Within optB88-vdW//r2SCAN+rVV10, the reaction Hf(OtBu)4 → Hf(OtBu)3* + OtBu* (Hf(OtBu)4 = tetrakis(tert-butoxo)hafnium) at a full inhibitor layer of acetic acid (bound by AcOH → C2H3O2* + ½ H2; 7.4 per nm²), less one molecule per cell, on bare W(110) (1.48 nm² cell) (remark: not checked against measurements; from a constrained structure, not a true saddle; the inhibitors move aside, over an unknown barrier) is found to have a saddle-point energy relative to the isolated reactants of 4.86 eV, an activation energy from the adsorbed state of 5.75 eV and a transition-state energy difference between the inhibited and uninhibited surfaces (inhibited − uninhibited, each at its best site) of 7.28 eV.